Calculated properties

Compound & Case & Method & Remark & BE(Zn 2p3/2) relative to E$_{vac}$ of the surface prior to adsorption (single-line experimental calibration) [eV] \\
\hline
bare amorphous InGaZnO4 & surface Zn atom (bonded to 3 O, and to Cl of the adsorbate; 1.5 Å below the adsorbate-free surface's top heavy atom) beside intact adsorbed Cl2, coverage 0.86 per nm² & PBEsol ΔSCF on r2SCAN+rVV10 geometries & its lab check passed, but had no case like this; one small patch, and a learned potential made the glass; partly dissociated, with a bond stretched by over 18%; its calibration, in a metal, may not carry over; at best metastable, as a reacted form is lower & 1027.34 \\